First-principles data

| Formula | Symmetry | Theory | Result |
|---|---|---|---|
| β-KSiH3 | Pnma, orthorhombic | r²SCAN | hole mass (along c) 1.1 m_e; hole mass (along b) 2.1 m_e; hole mass (along a) 9.2 m_e |
| BaCe2O4 | Pnma | r2SCAN+U | hole mass (along b) 9.4 m_e |
| rhombohedral Ca2CuO2Br | R-3m, rhombohedral | r²SCAN | hole mass (in the ab plane) 16 m_e |
| triclinic MnPF | P-1, triclinic | r²SCAN | hole mass (at 14° from a) 0.33 m_e; hole mass (at 20° from the normal to the ac plane) 1.0 m_e; hole mass (normal to the ab plane) 32 m_e |
| tetragonal MgTaVO6 | P42nm, tetragonal | r²SCAN | hole mass (in the ab plane) 1.9 m_e; hole mass (along c) 3.0 m_e |
| orthorhombic TiIBr2 | Amm2, orthorhombic | r2SCAN+U+rVV10 | hole mass (along a) 1.3 m_e; hole mass (along c) 13 m_e; hole mass (along b) 26 m_e |
| RDP (RbH2PO4) | I-42d, tetragonal | r²SCAN | hole mass (in the ab plane) 16 m_e; hole mass (along c) 11 m_e |
| monoclinic TlF5 | Cm, monoclinic | r2SCAN+rVV10 | hole mass (along b) 5.0 m_e; hole mass (at 14° from the normal to the bc plane) 28 m_e |
| Na2AlBr5 | Cmcm | r2SCAN+rVV10 | hole mass (along b) 3.3 m_e; hole mass (along a) 6.8 m_e; hole mass (along c) 17 m_e |
| orthorhombic Ca3PtP2 | Pnma, orthorhombic | r²SCAN | hole mass (along b) 0.18 m_e; hole mass (along a) 2.3 m_e; hole mass (along c) 13 m_e |
| trigonal PbCe2Cl2 | P-3m1, trigonal | r2SCAN+rVV10 | hole mass (in the ab plane) 1.1 m_e; hole mass (along c) 7.4 m_e |
| Co2Ti3W(PO4)6 | R3 | r2SCAN+U | hole mass (in the ab plane) 49 m_e; hole mass (along c) 14 m_e |
| Sc3SeI4Cl3 | P3m1 | r2SCAN+rVV10 | hole mass (in the ab plane) 1.0 m_e; hole mass (along c) 5.9 m_e |
| Al(SO4)(OH) | C2/c | r²SCAN | hole mass (at 9° from the normal to the bc plane) 1.5 m_e; hole mass (at 9° from c) 4.4 m_e; hole mass (along b) 5.2 m_e |
| C18H12N2S2 | C2 | r2SCAN+rVV10 | hole mass (along b) 2.2 m_e; hole mass (at 25° from the normal to the ab plane) 3.3 m_e; hole mass (at 7° from [10−1]) 7.0 m_e |
| monoclinic C17H12O5 | P21, monoclinic | r2SCAN+rVV10 | hole mass (along a) 3.8 m_e |
| K2BiNpS4 | P2/m | r2SCAN+rVV10 | hole mass (along b) 4.4 m_e |
| monoclinic CdMnH2F8 | C2/m, monoclinic | r2SCAN+U+rVV10 | hole mass (along a) 3.1 m_e; hole mass (along b) 3.3 m_e |
| tetragonal SiTe2 | I-42d, tetragonal | r2SCAN+rVV10 | hole mass (in the ab plane) 0.69 m_e; hole mass (along c) 0.36 m_e |
| orthorhombic SrLaAgSe3 | Pnma, orthorhombic | r2SCAN+rVV10 | hole mass (along b) 0.40 m_e; hole mass (along a) 3.9 m_e; hole mass (along c) 4.2 m_e |
| C9H18O5 | P21 | r2SCAN+rVV10 | hole mass (along b) 3.7 m_e; hole mass (at 6° from [10−1]) 12 m_e; hole mass (at 31° from the normal to the bc plane) 14 m_e |
| triclinic C8H9FN6O | P-1, triclinic | r2SCAN+rVV10 | hole mass (at 11° from [101]) 1.8 m_e; hole mass (at 22° from [1−1−1]) 2.8 m_e; hole mass (at 14° from the normal to the ac plane) 4.4 m_e |
| tetragonal K2GeBr2Cl2 | I4/mmm, tetragonal | r2SCAN+rVV10 | hole mass (in the ab plane) 0.12 m_e |
| Co2V3W(PO4)6 | P1 | r2SCAN+U | hole mass (at 3° from c) 9.5 m_e; hole mass (at 25° from [11−1]) 30 m_e |
| orthorhombic SrAg2PuF8 | Pmmm, orthorhombic | r²SCAN | hole mass (along b) 9.0 m_e; hole mass (along c) 9.5 m_e; hole mass (along a) 42 m_e |
| triclinic C3H9Li2NO7S | P-1, triclinic | r2SCAN+rVV10 | hole mass (at 7° from a) 22 m_e |
| monoclinic TlFe3(CO3)4 | C2, monoclinic | r2SCAN+U | hole mass (along b) 31 m_e; hole mass (at 8° from a) 42 m_e |
| rhombohedral CdCrF6 | R-3, rhombohedral | r2SCAN+U | hole mass (in the ab plane) 7.4 m_e; hole mass (along c) 13 m_e |
| monoclinic NiZr2S4 | Cm, monoclinic | r²SCAN | hole mass (at 16° from [10−1]) 0.37 m_e; hole mass (along b) 0.39 m_e; hole mass (at 27° from [101]) 1.3 m_e |
| NaPH2Se2 | C2/m | r2SCAN+rVV10 | hole mass (along b) 0.44 m_e; hole mass (at 6° from c) 3.0 m_e; hole mass (at 6° from the normal to the bc plane) 7.2 m_e |
| Ho2CrO6 | C2/c | r²SCAN | hole mass (along b) 1.8 m_e; hole mass (at 6° from c) 2.8 m_e; hole mass (at 6° from the normal to the bc plane) 12 m_e |
| rhombohedral Ni2ScTaO6 | R3, rhombohedral | r2SCAN+U | hole mass (in the ab plane) 4.4 m_e; hole mass (along c) 2.9 m_e |